Calculations on O-site N with added H close to the a-Al2O3/a-InGa3Zn2O8 interface (6.3 Å into the amorphous InGa3Zn2O8 from interface 1) with HSE06 hybrid DFT (remark: one site in one model; a metastable level; this method missed its lab check) yield a defect level (+1/0) above EV of a-InGa3Zn2O8 of 1.52 eV.
Calculations on O-deficient site (V_O) with added N close to the a-HfO2/a-InGa3Zn2O8 interface (1.4 Å into the amorphous InGa3Zn2O8 from interface 1) with HSE06 hybrid DFT (remark: one site in one model; one charge is only metastable; the glass itself may hold the carrier; includes a wider rearrangement of the stack; this method missed its lab check) yield a defect level (+1/0) above EV of a-InGa3Zn2O8 of 3.43 eV.